Calculations on an O atom (bonded to 2 Ga and 1 Zn; 2.91 Å from the defect) at an O vacancy holding one H (charge -1; as H on metal; the missing O was bonded to 2 In and 2 Zn; nearest metals In at 1.7 Å, Zn at 1.8 Å, In at 2.1 Å, Zn at 2.3 Å and Ga at 3.4 Å) in low-density amorphous InGaZnO4 (5.24 g/cm³) with DFT-r2SCAN (remark: such values missed their lab check; a learned potential made the glass; it may ionize in a larger cell; metals trap two of the electrons, and in HSE06 such forms are almost never as stable as charge +1; the sign means little, as η is near 1) yield a NQCC C_Q for ¹⁷O of 4.79 MHz and an asymmetry parameter of the nuclear quadrupole interaction of 0.91.